Simulation summary

According to PBEsol, Cs2Fe2I5Br (Cm) has a highest phonon frequency at q = 0 for the cell used in the calculation of 278.0 cm⁻¹ and a largest single-site spin moment (m_max) of 3.295 μ_B.

At the PET-OMat-S (machine-learned potential) level, Ag6La7NdRh2 (Fmm2, No. 42) shows a highest phonon frequency at q = 0 for the cell used in the calculation of 131.4 cm⁻¹.

At the PET-MAD-S 1.6 (machine-learned potential) level, K2PbMoWO8 (R3m) shows a highest phonon frequency at q = 0 for the cell used in the calculation of 934.3 cm⁻¹ and an excess enthalpy over a mechanical mixture of R-3m K2PbMo2O8 and R-3m K2PbW2O8 of 0.003 meV atom⁻¹.

At the PET-OMat-S (machine-learned potential) level, ordered YCdAl0.75Ga0.25 (Imm2, No. 44) shows a highest phonon frequency at q = 0 for the cell used in the calculation of 275.8 cm⁻¹.

According to PET-MAD-S 1.6 (machine-learned potential), Nb3PS6 (P2_1/m, No. 11) has a highest phonon frequency at q = 0 for the cell used in the calculation of 474.5 cm⁻¹.

At the HISS level, LiAgUF8 (I-4m2) shows a highest phonon frequency at q = 0 for the cell used in the calculation of 609.9 cm⁻¹.

At the rigid-ion Morse (force field) level, ordered Mg0.5Zn0.5Si0.5Ge0.5O3 (Cm, No. 8) shows a highest phonon frequency at q = 0 for the cell used in the calculation of 882.2 cm⁻¹.

According to SevenNet-l3i5+D3(BJ) (machine-learned potential), Be3MgTe4 (P-43m, No. 215) has a highest phonon frequency at q = 0 for the cell used in the calculation of 442.5 cm⁻¹ and an excess enthalpy over a mechanical mixture of F-43m BeTe and F-43m MgTe of 58.05 meV atom⁻¹.

According to PET-OMat-S (machine-learned potential), ordered Sn0.5Ge2.5C (Pmm2, No. 25) has a highest phonon frequency at q = 0 for the cell used in the calculation of 880.0 cm⁻¹.

According to SevenNet-0 (machine-learned potential), Cd2Mn3Sc2Zn2 (Fmm2, No. 42) has a highest phonon frequency at q = 0 for the cell used in the calculation of 212.6 cm⁻¹ and an excess enthalpy over a mechanical mixture of Fmmm Sc2Mn3Zn4 and Fmmm Sc2Mn3Cd4 of 6.014 meV atom⁻¹.

According to PBEsol, CSi8Sn (Cm, No. 8) has a highest phonon frequency at q = 0 for the cell used in the calculation of 711.2 cm⁻¹ and an excess enthalpy over a mechanical mixture of Imm2 SnSi4 and Imm2 CSi4 of 61.33 meV atom⁻¹.

According to rigid-ion Morse (force field), ordered Sr0.25Ca0.75ZrO3 (P-42m, No. 111) has a highest phonon frequency at q = 0 for the cell used in the calculation of 965.3 cm⁻¹.

According to PBEsol, Cs4F3Br (Pmmm) has a highest phonon frequency at q = 0 for the cell used in the calculation of 190.5 cm⁻¹.

According to SevenNet-0 (machine-learned potential), KLa2MnO5 (Immm, No. 71) has a highest phonon frequency at q = 0 for the cell used in the calculation of 491.7 cm⁻¹.

At the SevenNet-0 (machine-learned potential) level, HfMnZn5Zr5 (Imm2, No. 44) shows a highest phonon frequency at q = 0 for the cell used in the calculation of 169.8 cm⁻¹ and an excess enthalpy over a mechanical mixture of Immm Zr6MnZn5 and Immm Hf6MnZn5 of -4.916 meV atom⁻¹.

According to MACE-MPA-0 (machine-learned potential), Al6Cr4Fe (Immm, No. 71) (remark: not the ground state) has a highest phonon frequency at q = 0 for the cell used in the calculation of 376.4 cm⁻¹ and an excess enthalpy over a mechanical mixture of Immm Fe5Al6 and Immm Cr5Al6 of -27.14 meV atom⁻¹.

According to PET-OMAD-S (machine-learned potential), ordered ScSbSe0.75S0.25 (I4mm, No. 107) has a highest phonon frequency at q = 0 for the cell used in the calculation of 252.2 cm⁻¹ and an excess enthalpy over a mechanical mixture of P4/nmm ScSbS and P4/nmm ScSbSe of 5.532 meV atom⁻¹.

At the PBEsol level, As4CoRh3S4 (R3, No. 146) shows a highest phonon frequency at q = 0 for the cell used in the calculation of 391.8 cm⁻¹, a median energy of optical transitions of 2.985 eV and an excess enthalpy over a mechanical mixture of P213 RhAsS and P213 CoAsS of 11.31 meV atom⁻¹.

At the PET-MAD-S 1.6 (machine-learned potential) level, Cs2AgBiI2Br4 (I4/mmm) shows a highest phonon frequency at q = 0 for the cell used in the calculation of 159.2 cm⁻¹.

At the MACE-MPA-0 (machine-learned potential) level, InLi2SbSe4 (I-4m2, No. 119) shows a highest phonon frequency at q = 0 for the cell used in the calculation of 179.9 cm⁻¹.

At the PET-OMat-S+D3(BJ) (machine-learned potential) level, Ba2CaCdSe8Ti2 (Pm, No. 6) shows a highest phonon frequency at q = 0 for the cell used in the calculation of 378.6 cm⁻¹.

According to r2SCAN, Au3In3S3Se2Te (Cm, No. 8) has a highest phonon frequency at q = 0 for the cell used in the calculation of 233.1 cm⁻¹, a ν (Hill average) of 0.390, a longitudinal sound speed in the polycrystalline material of 2.698 km s⁻¹, an isotropic aggregate V_S of 1.145 km s⁻¹ and a θ_D from elastic constants of 126.8 K.

According to SevenNet-0+D3(BJ) (machine-learned potential), ordered BaAl0.5Ga1.5O4 (P3, No. 143) has a highest phonon frequency at q = 0 for the cell used in the calculation of 890.8 cm⁻¹.

At the MACE-MPA-0 (machine-learned potential) level, La7YO12 (Pm) shows a highest phonon frequency at q = 0 for the cell used in the calculation of 530.8 cm⁻¹ and an excess enthalpy over a mechanical mixture of Pnma Y2O3 and Pnma La2O3 of 19.47 meV atom⁻¹.

At the PET-OMAD-S (machine-learned potential) level, Bi2O8SiSr (P-3, No. 147) shows a highest phonon frequency at q = 0 for the cell used in the calculation of 718.2 cm⁻¹.

According to MACE-MPA-0 (machine-learned potential), Au2HfHgLi2 (Cm, No. 8) (remark: doubtful: it relaxed to a cell whose proportions differ from the given one's by over 8%) has a highest phonon frequency at q = 0 for the cell used in the calculation of 322.7 cm⁻¹ and an excess enthalpy over a mechanical mixture of C2/m HfAu4Hg and C2/m HfLi4Hg of -244.5 meV atom⁻¹.

At the PBEsol level, ordered In0.25Ga0.75As0.5Sb0.5 (Fmm2, No. 42) shows a highest phonon frequency at q = 0 for the cell used in the calculation of 239.0 cm⁻¹ and an excess enthalpy over a mechanical mixture of P-4m2 Ga2AsSb and P-4m2 In2AsSb of 8.118 meV atom⁻¹.

At the PET-OMat-S (machine-learned potential) level, AlCo3CuTa (R3m, No. 160) shows a highest phonon frequency at q = 0 for the cell used in the calculation of 409.8 cm⁻¹ and an excess enthalpy over a mechanical mixture of F-43m TaAlCo4 and F-43m TaAlCu4 of 10.92 meV atom⁻¹.

At the PBEsol level, K2SrPbGe2O7 (P3) shows a highest phonon frequency at q = 0 for the cell used in the calculation of 823.7 cm⁻¹.

At the PET-OMAD-S (machine-learned potential) level, Ca2Au10AlGa (P-4m2) shows a highest phonon frequency at q = 0 for the cell used in the calculation of 264.7 cm⁻¹ and an excess enthalpy over a mechanical mixture of I-4m2 CaAu5Ga and I-4m2 CaAu5Al of -0.882 meV atom⁻¹.

According to PET-OMAD-S (machine-learned potential), Be2Hg8Se6TeS3 (C2) has a highest phonon frequency at q = 0 for the cell used in the calculation of 483.2 cm⁻¹ and an excess enthalpy over a mechanical mixture of Imm2 BeHg4Se3Te2 and Imm2 BeHg4Se3S2 of 6.233 meV atom⁻¹.

At the MACE-MPA-0+D3(BJ) (machine-learned potential) level, Lu5O12SbTe (P1, No. 1) shows a highest phonon frequency at q = 0 for the cell used in the calculation of 651.1 cm⁻¹ and an excess enthalpy over a mechanical mixture of R-3 Sb6TeO12 and R-3 Lu6TeO12 of 10.71 meV atom⁻¹.